{"compound": "Ga4Si2As2TeSe3", "space_group": "#156", "method": "HSE06", "calculated bandgap energy [eV]": 1.1}
{"compound": "La3BeTiS7", "space_group": "P63", "method": "HSE06", "calculated bandgap energy [eV]": 1.6}